monoclinic C₃H₅N₇O₅ (P2₁, no. 4) by r2SCAN+rVV10 -> conduction-band density-of-states effective mass 11 m_0, 300 K effective density of conduction-band states NC 8.6e+20 cm⁻³, energy offset of the second conduction band from the first 0.00 eV, mh 44 m_0, density of states effective mass of holes 28 m_0, hole effective density of states (Nv) at 300 K 3.7e+21 cm⁻³
trigonal La1 Mg1 P2 Pt2 (P3̄m1, no. 164) by r²SCAN -> ⟨q_Bader⟩(La) 1.68 e, ⟨q_Bader⟩(Mg) 1.67 e, ⟨q_Bader⟩(Pt) -1.04 e, ⟨q_Bader⟩(P) -0.63 e
monoclinic Cl3 F1 Pb2 (C2/m, no. 12) by r2SCAN+rVV10 -> nearest-neighbour Pb–F distance 2.48 Å, nearest-neighbour Pb–Cl distance 2.83 Å
orthorhombic ordered K₀.₅Li₀.₅InO₂ (Cmcm, no. 63) by r2SCAN shifted to the HSE06 gap -> refractive index along the a axis at 589 nm 2.01, refractive index for 589 nm light polarised parallel to the b-axis 2.00, index of refraction along c at a wavelength of 589 nm 2.01
Y4CuIn (P21/m) by r²SCAN -> In 5p electron count per atom (filled states) 2.6, In 5p-band center vs. EF (occupied states) -1.64 eV
monoclinic Br6 Na3 Y1 (P2₁/c, no. 14) by r2SCAN+rVV10 -> ⟨q_Bader⟩(Na) 0.88 e, ⟨q_Bader⟩(Y) 2.10 e, ⟨q_Bader⟩(Br) -0.79 e
Ta3MnAl2C (Fd-3m) by r²SCAN -> bulk elastic modulus 202 GPa
RbYMgTe3 (Cmcm) by r2SCAN+rVV10 shifted to the HSE06 gap -> calculated absorption edge offset above Eg 0.16 eV, optical absorption edge at 10 μm⁻¹ (direct transitions only) 3.03 eV, direct absorption coefficient at 589 nm 0.00 per μm, limiting efficiency of a 0.5-micrometre-thick solar cell based on the direct absorption spectrum 10.8 %
monoclinic As4 Ge1 Pd1 (P2₁/c, no. 14) by r²SCAN -> interband imaginary permittivity ε″ at 0.5 eV 25, interband imaginary permittivity ε″ at 0.75 eV 33, interband imaginary permittivity ε″ at 1 eV 34, interband imaginary permittivity ε″ at 1.25 eV 33, interband imaginary permittivity ε″ at 1.5 eV 34, interband imaginary permittivity ε″ at 2 eV 30
rhombohedral Br12 Ir1 Tb7 (R3̄, no. 148) by r2SCAN+rVV10 -> average Bader volume of Tb 17.9 Å3, average Bader volume of Ir 36.7 Å3, average Bader volume of Br 38.1 Å3
Rb3Ce2NpS6 (C2/m) by r2SCAN+rVV10 -> average Bader volume of Rb 28.1 Å3, average Bader volume of Ce 20.8 Å3, average Bader volume of Np 21.6 Å3, average Bader volume of S 34.0 Å3
trigonal Cs1 S1 Se1 Y1 (P3̄m1, no. 164) by r2SCAN+rVV10 -> in-plane (ab) electron effective mass 0.48 m_0, effective mass of electrons along the crystallographic c axis 0.56 m_0
Pd2AuSn4 (C2/m) by r²SCAN -> V/N 22.1 Å3/atom
C7H9FO3 (P212121) by r2SCAN+rVV10 -> ΔEf -0.45 eV atom⁻¹
hexagonal Au4 Ge2 Sc3 (P6̄2m, no. 189) by r²SCAN -> elastic constant C11 166 GPa, elastic constant C12 107 GPa, elastic constant C13 103 GPa, elastic constant C33 143 GPa, elastic constant C44 48.6 GPa
cubic Ba3 In1 O1 (Pm3̄m, no. 221) by r2SCAN+rVV10 -> real part of the dielectric constant at a wavelength of 633 nm 1.2, imaginary part of the dielectric constant at a wavelength of 633 nm 9.0
monoclinic Ca1 Li1 O5 Pu1 (C2/c, no. 15) by r²SCAN -> effective mass of electrons at an angle of 2° to [101] 2.4 m_0, effective mass of electrons at an angle of 7° to [101̄] 25 m_0, conduction-band effective mass along b 25 m_0
orthorhombic Ba1 Ge2 Ni2 (Cmcm, no. 63) by r²SCAN -> calculated VBM–CBM gap 0.00 eV
orthorhombic Ni1 Rh1 Sr2 (Amm2, no. 38) by r²SCAN -> largest magnetic moment from the spin density integrated over an atomic sphere 0.49 μ_B
tetragonal Al1 Mg4 Pt5 (P4/mmm, no. 123) by r²SCAN (remark: metallic, and in good metals electrons carry most of the heat) -> B/G 2.28, vl 4.40 km/s, transverse speed of sound 2.31 km/s, average sound speed v_avg 2.59 km/s, ΘD 310 K, lower limit of lattice thermal conductivity 0.82 W m⁻¹ K⁻¹
triclinic Cs1 La1 O8 Te3 (P1̄, no. 2) by r²SCAN -> average Bader volume of Cs 36.8 Å3, average Bader volume of La 19.0 Å3, average Bader volume of Te 17.8 Å3, average Bader volume of O 16.4 Å3
orthorhombic As1 Ge1 Rh2 (Pmc2₁, no. 26) by r²SCAN -> As 4s electron count per atom (filled states) 1.6, As 4s-band center vs. EF (occupied states) -12.11 eV, As 4p electron count per atom (filled states) 3.3, As 4p-band center vs. EF (occupied states) -4.62 eV
monoclinic B1 Ir1 Zn1 (P2₁/m, no. 11) by r²SCAN -> ΔEf -0.28 eV atom⁻¹
hexagonal Rh3 Zr7 (P6₃mc, no. 186) by r²SCAN -> Zr 4d partial density of states at the Fermi level per eV per Zr atom 1.00, Rh 4d partial density of states at the Fermi level per eV per Rh atom 0.28